Simulation summary

| formula | symmetry | case | functional | volume [Å3/atom] |
|---|---|---|---|---|
| CdPb6S7 | I4/mmm, No. 139 | +0.5% isotropic strain within the (001) plane | DFT (PBEsol) | 25 |
| Pb5GeO8 | P-1, No. 2 | -2% isotropic strain within the (001) plane | rev-vdW-DF2 | 16 |